Task: estimate the r2SCAN result for VBiBa2O6 in No. 36.
Answer: index of refraction for a-polarized light 1.871, refractive index for polarisation parallel to the b-axis 1.826 and refractive index nc (E ∥ c) 1.997

Q: What does r2SCAN give for Ta2SrN4 in No. 63?
A: The volume is 13 A^3/atom.

Q: What does r²SCAN+rVV10 give for ZnHgTe2 in No. 8 (at 300 K)?
A: The frequency at 50% cumulative lattice thermal conductivity for 100 nm grains is 38 cm-1 and the frequency at 90% cumulative lattice thermal conductivity for 100 nm grains is 81 cm-1.

Task: estimate the r2SCAN result for caesium dihydrogen arsenate (CsH2AsO4) in No. 43 (at 300 K).
Answer: Λ_median of heat-carrying phonons 6.5 nm, median group velocity of heat-carrying phonons 1.9 km/s and median phonon lifetime (heat-carrying modes) 3.3 ps

Q: What does HSE06 give for InNbTeO5(TeO3) in Pca21?
A: The optical dielectric constant is 4.57, the optical refractive index is 2.14, the birefringence magnitude is 0.104, the R (below Eg) is 0.132 and the electronic polarizability is 20.9 Å³ per formula unit.

Task: estimate the HSE06 with spin–orbit coupling result for Zr2Ni2InSb in I-42d.
Answer: Seebeck coefficient at zero doping and 300 K with 1/τ(E) ∝ DOS(E) -888 uV/K, Seebeck coefficient at zero doping and 600 K with 1/τ(E) ∝ DOS(E) -476 uV/K and Seebeck coefficient at zero doping and 900 K with 1/τ(E) ∝ DOS(E) -344 uV/K

Q: What does r2SCAN give for Gd4Zr3O12 in P-1 (at 300 K)?
A: The κ_lat is 6.0 W/mK, the monoisotopic lattice thermal conductivity is 6.0 W/mK, the polycrystalline lattice thermal conductivity (100 nm grain size) is 3.7 W/mK, the lattice contribution to the thermal diffusivity is 2.5 mm²/s, the isochoric heat capacity per unit volume is 2.42 MJ/(m³ K) and the heat-capacity-weighted mean anharmonic linewidth relative to frequency (%) is 2.1.

Q: What does r2SCAN give for ScLaS3 in No. 62?
A: The calculated E_gap is 2.1 eV.